Simulation summary

Formula  Functional  Valence band step from the substrate to the film [eV]  Conduction band step from the substrate to the film [eV]
tetragonal AlInP2(100) [zincblende (110)] on top of tetragonal CuInSe2(110)  r2SCAN+rVV10 with HSE06 band edges  -0.388  1.06
orthorhombic Ag2SO4(001) on top of cubic BaSnO3(100), lattice match 3  r2SCAN+rVV10 with HSE06 band edges  0.629  1.21